Simulation summary

Compound, Symmetry, Case, Method, Remark, Result
SrTcO₃, "C2/m, no. 12", -, MACE-MPA-0 (machine-learned potential), -, ΔHf -2.2 eV per atom
Au₂Cu₂Sn, "P4/mbm, no. 127", "neutral Cu vacancy defect (VCu), calculated in a cell of 30 atoms", r2SCAN+SOC, -, electronic DOS in a window of about ±0.4 eV centered on the Fermi energy 0.275 states/eV per atom
TiPt6Zn, P4/mmm, -, AM05, -, computed bandgap energy 0.0 eV
FeCo₂Ni(112̄0) surface, "R3m, no. 160", 3.7 Å thin film, PBEsol, -, magnetization M 1.8 μB per atom
ordered NbMo₃.₅W₂.₅, "Pm, no. 6", -, SCAN, -, electronic DOS in a window of about ±0.4 eV centered on the Fermi energy 0.453 states/eV per atom
MoFe₂Pt₃(110) surface, "P4/mmm, no. 123", 7.6 Å thin film, LDA, doubtful: it includes the strain energy of another functional's geometry, E_surf 3.1 J/m²
Cu3AgP4Se4, Pm, -, r2SCAN-L, -, electronic DOS in a window of about ±0.4 eV centered on the Fermi energy 0.193 states/eV per atom
RaO, P63/mmc, "(11-20) surface, 11.6 Å film", r2SCAN, -, E_surf 0.5 J/m²